Calculated properties

Q: What does HSE give for Mg on Al's site in Ga3AlP4 (P-43m) (an ordered alloy, with the pure elements as reservoirs) (remark: not checked against measurements)?
A: The defect formation energy at mid-gap is 0.72 eV, the stable charge state q at midgap E$_F$ is -1 e and the energy of formation for net charge -1 with the electron chemical potential at the VBM is 1.87 eV.

Task: estimate the r2SCAN with HSE06 band edges result for platinum replacing hafnium in ordered Hf$_{0.5}$Zr$_{0.5}$O$_2$ (#4) (an ordered alloy, in the growth that favours it most, with chemical potentials relative to the elements of 0 eV for Pt and -9.21 eV for Hf) (remark: not checked against measurements).
Answer: defect formation energy at mid-gap 1.46 eV